Simulation summary

Within SevenNet-0 (machine-learned potential), Y2AuAg3 (P4mm) is found to have a Voigt–Reuss–Hill shear modulus of 20.11 GPa, a Hill-averaged Young's modulus of 55.38 GPa, a second-order elastic constant C11 of 85.66 GPa, a second-order elastic constant C12 of 65.56 GPa, a second-order elastic constant C13 of 64.06 GPa and a second-order elastic constant C33 of 129.3 GPa.
Hf5Mn4Ru (P4/mmm) was studied in DFT-LDA (remark: doubtful), where its Voigt–Reuss–Hill shear modulus equals 77.65 GPa, its Hill-averaged Young's modulus equals 204.2 GPa, its second-order elastic constant C11 equals 337.0 GPa, its second-order elastic constant C12 equals 102.1 GPa, its second-order elastic constant C13 equals 108.5 GPa and its second-order elastic constant C33 equals 341.9 GPa.
In the lab, Mg2GeO4 (spinel, Fd-3m) shows a shear modulus of 110 GPa (single crystal, 298 K). Within MACE-MPA-0 (machine-learned potential), Mg₂GeO₄ (I4̄2d) is found to have a Voigt–Reuss–Hill shear modulus of 39.39 GPa, a Hill-averaged Young's modulus of 103.9 GPa, a second-order elastic constant C11 of 123.6 GPa, a second-order elastic constant C12 of 84.99 GPa, a second-order elastic constant C13 of 76.51 GPa and a second-order elastic constant C33 of 135.3 GPa.
RbTlSc₂Se₄ (P6̄m2) (in the unit cell of RbTlSc₂S₄) was studied in r²SCAN, where its Voigt–Reuss–Hill shear modulus equals 36.45 GPa, its Hill-averaged Young's modulus equals 94.10 GPa, its second-order elastic constant C11 equals 110.5 GPa, its second-order elastic constant C12 equals 51.48 GPa and its second-order elastic constant C13 equals 55.00 GPa.
Co₂Ga₃ (P3̄m1) was studied in SevenNet-0 (machine-learned potential), where its Voigt–Reuss–Hill shear modulus equals 42.03 GPa, its Hill-averaged Young's modulus equals 113.4 GPa, its second-order elastic constant C11 equals 178.1 GPa, its second-order elastic constant C12 equals 101.0 GPa, its second-order elastic constant C13 equals 81.05 GPa and its second-order elastic constant C33 equals 252.9 GPa.
In₄P₂AsSb (P3m1) was studied in GGA-PBEsol, where its Voigt–Reuss–Hill shear modulus equals 24.25 GPa, its Hill-averaged Young's modulus equals 63.49 GPa, its second-order elastic constant C11 equals 88.68 GPa, its second-order elastic constant C12 equals 43.41 GPa, its second-order elastic constant C13 equals 31.48 GPa and its second-order elastic constant C33 equals 109.0 GPa.
Hf₂InP (P6₃/mmc) was studied in SevenNet-0 (machine-learned potential), where its Voigt–Reuss–Hill shear modulus equals 36.91 GPa, its Hill-averaged Young's modulus equals 101.0 GPa, its second-order elastic constant C11 equals 163.6 GPa, its second-order elastic constant C12 equals 108.1 GPa, its second-order elastic constant C13 equals 105.8 GPa and its second-order elastic constant C33 equals 176.1 GPa.
In₄PAsSb₂ (Ama2) was studied in PET-OMAD-S (machine-learned potential), where its Voigt–Reuss–Hill shear modulus equals 21.66 GPa, its Hill-averaged Young's modulus equals 56.37 GPa, its maximum zone-centre phonon frequency ω_max of the modelled cell equals 281.3 1/cm, its ΔE relative to the I4̄2m configuration equals 2.439 meV per atom, its ν (Hill average) equals 0.301 and its empirically estimated Vickers hardness equals 3.271 GPa.